First-principles data

hydroxylated m-ZrO₂(1̄11) slab with 4.5 bridge-bonded OH per nm² of surface, surface O atom (bonded to Zr, and to Ta of the adsorbate; 0.1 Å below the adsorbate-free surface's top heavy atom) beside intact adsorbed TaCl5, adsorbate coverage of 0.75 per nm²; HSE06 ΔSCF on r²SCAN+rVV10 geometries (remark: its lab check passed, but had no case like this; a bond of the surface opens); O 1s core-level binding energy (CLBE, from the surface's pre-adsorption vacuum level, aligned to one measured peak) 535.01 eV; O 1s binding energy shift relative to the substrate peak 0.38 eV